Calculated properties

compound, space group, experiment, functional, result
CaGeO3, Cmcm, "CaGeO3 (perovskite, Pnma): density = 5.17 g/cm³", r2SCAN, theoretical density 5.142 g/cm³; mean NN distance 1.997 Å; a 2.921 Å; lattice parameter b 9.981 Å; unit-cell parameter c 7.121 Å; ⟨d⟩ from the Ge site to its 6 NNs 1.927 Å
ZnCdHg2SeTe3, Pmm2, -, HSE06, theoretical density 6.744 g/cm³; mean NN distance 2.686 Å; a 4.486 Å; lattice parameter b 9.048 Å; unit-cell parameter c 6.313 Å; average bond length from Cd to its 4 closest atoms 2.817 Å
Cd2Mg3S2Te3, R3m, -, r2SCAN, theoretical density 4.123 g/cm³; mean NN distance 2.654 Å; a 4.382 Å; unit-cell parameter c 54.11 Å; ⟨d⟩ from the Mg site to its 4 NNs 2.719 Å
Y₂ErAuZn₂, "P3̄m1, No. 164", -, PBEsol, theoretical density 8.500 g/cm³; mean NN distance 2.992 Å; a 4.981 Å; unit-cell parameter c 6.117 Å; ⟨d⟩ from the Er site to its 8 NNs 3.034 Å